Computed values

Task: estimate the r2SCAN result for Sc2SeS (space group R-3m).
Answer: shear modulus 51.3 GPa, Young's modulus 131 GPa, Poisson ratio 0.27, density 4.39 g/cm³, hydrostatic bulk modulus 95.7 GPa and universal anisotropy index 1.4

Task: estimate the r2SCAN result for Sn$_3$BrF$_5$ (space group P2$_1$/c, #14).
Answer: electron density of states mass 2.5 m_e, effective density of conduction states at 300 K 1e+20 per cm³, distance to the next conduction band 0.00 eV, hole mass 2.2 m_e, hole density of states mass 5.5 m_e and effective density of valence states at 300 K 3.3e+20 per cm³

Q: What does r2SCAN+U give for Bi$_2$NiAlO$_6$ (space group R3, #146)?
A: The shear modulus is 69.1 GPa, the Young's modulus is 176 GPa, the Poisson ratio is 0.28, the density is 8.47 g/cm³, the hydrostatic bulk modulus is 126 GPa and the universal anisotropy index is 0.21.

Q: What does r2SCAN+U+rVV10 shifted to the HSE06 gap give for TlHgCoCl5 (space group C2/c)?
A: The refractive index at 589 nm (perpendicular to the bc plane) is 1.99, the refractive index at 589 nm (along b) is 2.04 and the refractive index at 589 nm (along c) is 2.06.